First-principles data

* BeAl2SiO6 [Pnma]: a fit to the RPA's screening (on r2SCAN's bands) screening parameter 1.53 Å⁻¹
* Na2Dy2Cu4Sc2S9 [C2/m]: a fit to the RPA's screening (on r2SCAN's bands) screening parameter 1.27 Å⁻¹
* tetragonal BaO2 [I4/mmm]: a fit to the RPA's screening (on r2SCAN's bands) screening parameter 1.41 Å⁻¹
* Y12O12(CN2)4TeSe [P2/m]: a fit to the RPA's screening (on r2SCAN's bands) screening parameter 1.34 Å⁻¹
* Zn2Ni(BF4)2F6 [R-3]: a fit to the RPA's screening (on r2SCAN's bands) screening parameter 1.37 Å⁻¹
* Na8Ti8S31 [P1]: a fit to the RPA's screening (on r2SCAN's bands) screening parameter 1.23 Å⁻¹
* SrAg2SiS4 [I222]: a fit to the RPA's screening (on r2SCAN's bands) screening parameter 1.29 Å⁻¹
* K2Dy2Cu4Sc2S9 [C2/m]: a fit to the RPA's screening (on r2SCAN's bands) screening parameter 1.29 Å⁻¹